Formula	Symmetry	Case	Theory	Remark	Result
tetragonal ordered W0.5Mo0.5	P4/mmm	on the lattice of WRu	PBE	without LO-TO splitting	maximum zone-center phonon frequency (no LO-TO splitting) 254 1/cm
Cd2HgF6	Immm	-	LDA	-	cell volume per atom 12.8 Å3/atom
monoclinic Pb2InV11Mg15	Cm	-	PBE	-	magnetic moment per atom 0.33 μB per atom
orthorhombic AlSc2N3	Immm	-	r²SCAN	-	first-shell N bond distance (max.) 2.255 Å
orthorhombic GaAg6Sb	Pmm2	-0.75% uniaxial strain along [100]	PBE+D4	-	density of states within about 0.2 eV of the Fermi energy 0.291 states/eV per atom
rhombohedral AlInMgO4	R3m	at 4 GPa	PBEsol	-	relative volume variation -2.253 %
hexagonal ordered FeGe0.5Si0.5	P-6m2	+3% biaxial strain in the (0001) plane, other dimensions held	PBEsol	-	density of states within about 0.4 eV of the Fermi energy 0.872 states/eV per atom; DOS spin polarization near E_F -56.11 %; maximum atom-resolved spin moment 1.192 Bohr magnetons; E_strain 32.99 meV atom⁻¹; mean in-plane normal stress in the tension-positive convention 12.28 GPa
orthorhombic Al2Pd4Co	Pnma	-	PBE	-	ΔE_f -0.59 eV atom⁻¹
BiSbTe3	-	2D slab	LAK	-	calculated minimum direct band gap 1.208 eV
trigonal ScYTi2O6	P3m1	-	SevenNet-l3i5 (machine-learned potential)	-	cell volume per atom 11.2 Å3/atom
tetragonal Nb2Ti3ZrN6	P4/mmm	-	AM05	-	density of states within about 0.4 eV of the Fermi energy 0.440 states/eV per atom
hexagonal tungsten trisulfide	P6/mmm	-	PBE	-	elastic stiffness constant C33 204.1 GPa; elastic stiffness constant C44 20.17 GPa